Computed values

Q: What does hybrid DFT (HSE06) give for the Al-C pair (Al<sub>Zr</sub>–C<sub>O</sub>) in baddeleyite (zirconium(IV) oxide) (global-minimum configuration found for each charge state) (remark: the supercell may bias an open shell's anisotropy; not checked against measurements)?
A: The transition level above the valence band top at a hydrostatic volume change of -1.5% (+3/+2) is 3.097 eV, the transition level above the valence band top at a hydrostatic volume change of +1.5% (+3/+2) is 3.190 eV, the transition level above the valence band top at -2% biaxial strain in the (001) plane (+3/+2) is 3.183 eV, the transition level above the valence band top at +2% biaxial strain in the (001) plane (+3/+2) is 3.129 eV, the transition level above the valence band top at -1% strain under uniaxial stress along [100] (+3/+2) is 3.178 eV and the transition level above the valence band top at +1% strain under uniaxial stress along [100] (+3/+2) is 3.092 eV.

Q: What does hybrid DFT (HSE06) give for the P-Y pair (P<sub>Si</sub>–Y<sub>Zr</sub>) in tetragonal zirconium(IV) silicate (space group I4<sub>1</sub>/amd, No. 141) (global-minimum configuration found for each charge state) (remark: the pair may not be bound; its two charges lie on unlike sites or axes; not checked against measurements)?
A: The transition level above the valence band top at a hydrostatic volume change of -1.5% (0/-2) is 5.984 eV, the transition level above the valence band top at a hydrostatic volume change of +1.5% (0/-2) is 5.823 eV, the transition level above the valence band top at -2% biaxial strain in the (001) plane (0/-2) is 5.917 eV, the transition level above the valence band top at +2% biaxial strain in the (001) plane (0/-2) is 5.885 eV, the transition level above the valence band top at -1% strain under uniaxial stress along [100] in the most favourable orientation (0/-2) is 5.906 eV and the transition level above the valence band top at +1% strain under uniaxial stress along [100] in the most favourable orientation (0/-2) is 5.903 eV.

Task: estimate the hybrid DFT (HSE06) result for the C-Ga pair (C<sub>O</sub>–Ga<sub>In</sub>) in cubic diindium trioxide (global-minimum configuration found for each charge state) (remark: the supercell may bias an open shell's anisotropy; not checked against measurements).
Answer: transition level above the valence band top at a hydrostatic volume change of -1.5% (+4/+3) 2.078 eV, transition level above the valence band top at a hydrostatic volume change of +1.5% (+4/+3) 2.162 eV, transition level above the valence band top at -2% biaxial strain in the (001) plane in the most favourable orientation (+4/+3) 1.975 eV, transition level above the valence band top at +2% biaxial strain in the (001) plane in the most favourable orientation (+4/+3) 2.112 eV, transition level above the valence band top at -1% strain under uniaxial stress along [110] in the most favourable orientation (+4/+3) 2.103 eV and transition level above the valence band top at +1% strain under uniaxial stress along [110] in the most favourable orientation (+4/+3) 2.138 eV

Task: estimate the hybrid DFT (HSE06) result for an Au atom occupying a Si lattice site (Au<sub>Si</sub>) in alpha-quartz silicon(IV) oxide (space group P3<sub>2</sub>21, No. 154) (global-minimum configuration found for each charge state) (remark: the supercell may bias an open shell's anisotropy; depends on the cell's size; not checked against measurements).
Answer: transition level above the valence band top at a hydrostatic volume change of -1.5% (0/-1) 2.165 eV, transition level above the valence band top at a hydrostatic volume change of +1.5% (0/-1) 2.093 eV, transition level above the valence band top at +2% biaxial strain in the (001) plane (0/-1) 2.057 eV, transition level above the valence band top at -1% strain under uniaxial stress along [100] in the most favourable orientation (0/-1) 2.136 eV and transition level above the valence band top at +1% strain under uniaxial stress along [100] in the most favourable orientation (0/-1) 2.090 eV

Q: What does hybrid DFT (HSE06) give for a Rh atom occupying a Ga lattice site (Rh<sub>Ga</sub>) in zinc-blende gallium monophosphide (space group F-43m, No. 216) (global-minimum configuration found for each charge state) (remark: the spin is unsure; not checked against measurements)?
A: The transition level above the valence band top at a hydrostatic volume change of -1.5% (+1/0) is 0.485 eV, the transition level above the valence band top at a hydrostatic volume change of +1.5% (+1/0) is 0.527 eV, the transition level above the valence band top at -2% biaxial strain in the (001) plane in the most favourable orientation (+1/0) is 0.354 eV, the transition level above the valence band top at +2% biaxial strain in the (001) plane in the most favourable orientation (+1/0) is 0.317 eV, the transition level above the valence band top at -1% strain under uniaxial stress along [110] in the most favourable orientation (+1/0) is 0.422 eV and the transition level above the valence band top at +1% strain under uniaxial stress along [110] in the most favourable orientation (+1/0) is 0.422 eV.

Task: estimate the hybrid DFT (HSE06) result for the S-W pair (S<sub>O</sub>–W<sub>Hf</sub>) in baddeleyite-type hafnium(IV) oxide (global-minimum configuration found for each charge state) (remark: the supercell may bias an open shell's anisotropy; its two charges lie on unlike sites or axes; not checked against measurements).
Answer: transition level above the valence band top at a hydrostatic volume change of -1.5% (+1/0) 3.116 eV, transition level above the valence band top at a hydrostatic volume change of +1.5% (+1/0) 3.433 eV, transition level above the valence band top at -2% biaxial strain in the (001) plane (+1/0) 3.641 eV, transition level above the valence band top at +2% biaxial strain in the (001) plane (+1/0) 3.060 eV, transition level above the valence band top at -1% strain under uniaxial stress along [100] (+1/0) 3.298 eV and transition level above the valence band top at +1% strain under uniaxial stress along [100] (+1/0) 3.250 eV

Task: estimate the hybrid DFT (HSE06) result for B on Si's site next to P on Si's site in Si2N2O (space group Cmc21) (in its lowest form at each charge) (remark: the pair may not be bound; not checked against measurements).
Answer: transition level above the valence band top at a hydrostatic volume change of -1.5% (0/-2) 5.310 eV, transition level above the valence band top at a hydrostatic volume change of +1.5% (0/-2) 5.209 eV, transition level above the valence band top at +2% biaxial strain in the (001) plane (0/-2) 5.231 eV, transition level above the valence band top at -1% strain under uniaxial stress along [100] (0/-2) 5.223 eV and transition level above the valence band top at +1% strain under uniaxial stress along [100] (0/-2) 5.290 eV

Task: estimate the hybrid DFT (HSE06) result for Pt on In's site in zinc-blende InP (space group F-43m) (in its lowest form at each charge) (remark: the spin is unsure).
Answer: transition level above the valence band top at a hydrostatic volume change of -1.5% (+1/0) 0.280 eV, transition level above the valence band top at a hydrostatic volume change of +1.5% (+1/0) 0.287 eV, transition level above the valence band top at -2% biaxial strain in the (001) plane in the most favourable orientation (+1/0) 0.281 eV, transition level above the valence band top at +2% biaxial strain in the (001) plane in the most favourable orientation (+1/0) 0.291 eV, transition level above the valence band top at -1% strain under uniaxial stress along [110] in the most favourable orientation (+1/0) 0.261 eV and transition level above the valence band top at +1% strain under uniaxial stress along [110] in the most favourable orientation (+1/0) 0.285 eV

Task: estimate the hybrid DFT (HSE06) result for the C-C pair (C<sub>N</sub>–C<sub>Si</sub>) in β-trisilicon tetranitride (space group P6<sub>3</sub>/m, No. 176) (global-minimum configuration found for each charge state) (remark: not checked against measurements).
Answer: transition level above the valence band top at a hydrostatic volume change of -1.5% (-1/-3) 4.798 eV, transition level above the valence band top at a hydrostatic volume change of +1.5% (-1/-3) 4.636 eV, transition level above the valence band top at -2% biaxial strain in the (001) plane (-1/-3) 4.701 eV, transition level above the valence band top at -1% strain under uniaxial stress along [100] in the most favourable orientation (-1/-3) 4.706 eV and transition level above the valence band top at +1% strain under uniaxial stress along [100] in the most favourable orientation (-1/-3) 4.700 eV

Q: What does hybrid DFT (HSE06) give for Li on Be's site next to interstitial H in wurtzite BeO (space group P63mc) (in its lowest form at each charge) (remark: the pair may not be bound; not checked against measurements)?
A: The transition level above the valence band top at a hydrostatic volume change of -1.5% (0/-2) is 6.396 eV, the transition level above the valence band top at a hydrostatic volume change of +1.5% (0/-2) is 6.272 eV, the transition level above the valence band top at -2% biaxial strain in the (001) plane (0/-2) is 6.421 eV, the transition level above the valence band top at +2% biaxial strain in the (001) plane (0/-2) is 6.111 eV, the transition level above the valence band top at -1% strain under uniaxial stress along [100] in the most favourable orientation (0/-2) is 6.357 eV and the transition level above the valence band top at +1% strain under uniaxial stress along [100] in the most favourable orientation (0/-2) is 6.291 eV.

Task: estimate the hybrid DFT (HSE06) result for the Mg-vacancy pair (Mg<sub>C</sub>–V<sub>C</sub>) in cubic diamond (carbon) (global-minimum configuration found for each charge state) (remark: the spin is unsure).
Answer: transition level above the valence band top at a hydrostatic volume change of -1.5% (-1/-2) 3.131 eV, transition level above the valence band top at a hydrostatic volume change of +1.5% (-1/-2) 3.109 eV, transition level above the valence band top at -2% biaxial strain in the (001) plane in the most favourable orientation (-1/-2) 3.192 eV, transition level above the valence band top at +2% biaxial strain in the (001) plane in the most favourable orientation (-1/-2) 3.003 eV, transition level above the valence band top at -1% strain under uniaxial stress along [110] in the most favourable orientation (-1/-2) 3.048 eV and transition level above the valence band top at +1% strain under uniaxial stress along [110] in the most favourable orientation (-1/-2) 3.092 eV

Q: What does hybrid DFT (HSE06) give for the In-Ni pair (In<sub>Si</sub>–Ni<sub>i</sub>) in diamond cubic elemental silicon (space group Fd-3m, No. 227) (global-minimum configuration found for each charge state)?
A: The transition level above the valence band top at a hydrostatic volume change of -1.5% (0/-1) is 0.653 eV, the transition level above the valence band top at a hydrostatic volume change of +1.5% (0/-1) is 0.706 eV, the transition level above the valence band top at -2% biaxial strain in the (001) plane in the most favourable orientation (0/-1) is 0.626 eV, the transition level above the valence band top at +2% biaxial strain in the (001) plane in the most favourable orientation (0/-1) is 0.594 eV, the transition level above the valence band top at -1% strain under uniaxial stress along [110] in the most favourable orientation (0/-1) is 0.652 eV and the transition level above the valence band top at +1% strain under uniaxial stress along [110] in the most favourable orientation (0/-1) is 0.664 eV.